Calculations on cyclo[C(CCH)CHCHCHCHCH]* + O* → cyclo[C(CCH)CCHCHCHCH]* + OH* on Mo(110) with rev-vdW-DF2 (remark: not checked against measurements) yield a ΔE_r (each adsorbed species calculated separately) of 1.29 eV.

Calculations on Ru(CH3C(CH)C(CH2)CH3)(CO)3(ads) → Ru(CO)3(ads) + CH3C(CH)C(CH2)CH3(ads) on Ru(0001) with optB88-vdW//rev-vdW-DF2 (remark: this method puts whole depositions too far uphill) yield a ΔE_r (each adsorbed species calculated separately) of -0.53 eV.